Simulation summary

r2SCAN+U run on tetragonal spinel FeCr₂O₄ finished: electron band mass = 0.96 m_0